Computed values

Crystal, System, Theory, Remark, Result
rearranged OH-terminated amorphous SiO2 with 2.8 OH/nm² replaced by Cl, "reaction OH(surface) + 1/2 Cl2(g) → Cl(surface) + 1/2 O2(g) + 1/2 H2(g), 1.45 nm² cell", rev-vdW-DF2//r²SCAN+rVV10, "not checked against measurements; a rebuilt layer, which a real surface needn't reach; one patch of a glass that a learned potential made", "cumulative average reaction energy up to this coverage, starting from zero 1.75 eV"
initially bare a-HfO2 with 7.5 HF adsorbed per nm², "reaction HF(g) → HF(surface, split or whole), 1.20 nm² cell", rev-vdW-DF2//r²SCAN+rVV10, "not checked against measurements; a rebuilt layer, which a real surface needn't reach; one patch of a glass that a learned potential made", "cumulative average reaction energy up to this coverage, starting from zero -1.50 eV; mean reaction energy between 5.0 nm⁻² and this coverage -1.14 eV"
"F adsorbed on clean Al(100), coverage 9.4 nm⁻²", "reaction 1/2 F2(g) → F(surface), 1.27 nm² cell", r²SCAN+rVV10, "this method missed its lab check; a rebuilt layer, which a real surface needn't reach", "cumulative average reaction energy up to this coverage, starting from zero -4.78 eV; mean reaction energy between 6.3 nm⁻² and this coverage -4.81 eV"
"AlN(10-10), with one NH2 on each top Al and one H on each top N, after adsorbing 6.5 HF per nm²", "reaction HF(g) → HF(surface, split or whole), 0.93 nm² cell", HSE06//r²SCAN+rVV10, not checked against measurements, "cumulative average reaction energy up to this coverage, starting from zero -1.51 eV; mean reaction energy between 4.3 nm⁻² and this coverage -1.45 eV"
"hydroxylated α-Al2O3(0001), with 15.3 bridging OH per nm², after replacing 0.7 OH per nm² by Cl", "reaction OH(surface) + 1/2 Cl2(g) → Cl(surface) + 1/2 O2(g) + 1/2 H2(g), 1.37 nm² cell", r²SCAN+rVV10, not checked against measurements, "cumulative average reaction energy up to this coverage, starting from zero 1.88 eV"
"H adsorbed on clean Cu(111), coverage 1.5 nm⁻²", "reaction 1/2 H2(g) → H(surface), 0.66 nm² cell", RPBE//r²SCAN+rVV10, r2SCAN+rVV10 missed its lab check, "cumulative average reaction energy up to this coverage, starting from zero -0.06 eV"
Si(110):H (one H per top Si atom) after 4.8 nm⁻² of the H is displaced by F, "reaction H(surface) + HF(g) → F(surface) + H2(g), 1.25 nm² cell", rev-vdW-DF2//r²SCAN+rVV10, r2SCAN+rVV10 missed its lab check on metals, "cumulative average reaction energy up to this coverage, starting from zero -0.97 eV; mean reaction energy between 2.4 nm⁻² and this coverage -0.96 eV"
initially clean beta-Si3N4(10-10) after adsorption of 2.3 × 10¹⁴ HF molecules/cm², "reaction HF(g) → HF(surface, split or whole), 1.32 nm² cell", rev-vdW-DF2//r²SCAN+rVV10, "not checked against measurements; a rebuilt layer, which a real surface needn't reach", "cumulative average reaction energy up to this coverage, starting from zero -4.58 eV; mean reaction energy between 1.5 nm⁻² and this coverage -4.68 eV"
"Cl adsorbed on clean Mo(100), coverage 10.1 nm⁻²", "reaction 1/2 Cl2(g) → Cl(surface), 0.79 nm² cell", r²SCAN+rVV10, this method missed its lab check; r2SCAN+rVV10's magnetism here may be an artefact, "cumulative average reaction energy up to this coverage, starting from zero -3.05 eV; mean reaction energy between 7.6 nm⁻² and this coverage -2.37 eV"
"initially bare anatase TiO2(101), after replacing 7.8 O per nm² by S", "reaction O(surface) + H2S(g) → S(surface) + H2O(g), 1.16 nm² cell", rev-vdW-DF2//r²SCAN+rVV10, not checked against measurements, "cumulative average reaction energy up to this coverage, starting from zero 0.48 eV; mean reaction energy between 5.2 nm⁻² and this coverage 0.99 eV"